First-principles data

crystal  method  conduction-band edge of Ge above that of Si<sub>0.90625</sub>Sn<sub>0.09375</sub> [eV]  valence-band edge of Si<sub>0.90625</sub>Sn<sub>0.09375</sub> above that of Ge [eV]  calculated band gap E<sub>g</sub> of Ge [eV]
Si<sub>1−x</sub>Sn<sub>x</sub> (x = 0.09375)/Ge heterostructure, (001) orientation, at the in-plane lattice constant of Si<sub>0.25</sub>Ge<sub>0.75</sub>  HSE06+SOC  0.540  -0.543  0.704